Simulation summary

[DFT-r2SCAN] Ba4Cu5Ag (Amm2): total magnetic moment per atom = 0.0 μB per atom
[DFT-r2SCAN] WF4 (P-1): total magnetic moment per atom = 0.0 μB per atom
[DFT-r2SCAN] Co7NiSi16 (Fm-3m): total magnetic moment per atom = 0.0 μB per atom
[DFT-r2SCAN] triclinic LiSrCu7Mn3Ge4Se16 (P1, no. 1) (remark: the magnetic order is undecided): total magnetic moment per atom = 0.0 μB per atom
[DFT-HSE06] TlLa11Nb4O28 (Pm): total magnetic moment per atom = 0.0 μB per atom
[DFT-r2SCAN] MgAl3B3O10 (P-1): total magnetic moment per atom = 0.0 μB per atom
[r2SCAN+U+rVV10] CoSi2O5 (C2/m) (remark: the magnetic order is undecided): total magnetic moment per atom = 0.0 μB per atom
[DFT (LDA)] hexagonal AuScHf2N2 (P63/mmc, no. 194): total magnetic moment per atom = 0.0 μB per atom
[DFT-r2SCAN] Ti2V4C5 (P3112): total magnetic moment per atom = 0.0 μB per atom
[DFT-HSE06] monoclinic Rb4GeO4 (C2/c, no. 15): total magnetic moment per atom = 0.0 μB per atom
[DFT-r2SCAN] tetragonal K2MgB4N4H20 (I41/a, no. 88): total magnetic moment per atom = 0.0 μB per atom
[DFT-r2SCAN] trigonal Ta8Au3C4 (P-3m1, no. 164): total magnetic moment per atom = 0.0 μB per atom
[DFT-r2SCAN] pyrite-type PtO2: total magnetic moment per atom = 0.0 μB per atom
[DFT-r2SCAN] Ti3WSi4As4 (P4mm): total magnetic moment per atom = 0.0 μB per atom
[DFT-r2SCAN] trigonal Ag3TiCl6 (P-31c, no. 163): total magnetic moment per atom = 0.0 μB per atom
[DFT-r2SCAN] rhombohedral Sc3V13C14 (R32, no. 155): total magnetic moment per atom = 0.0 μB per atom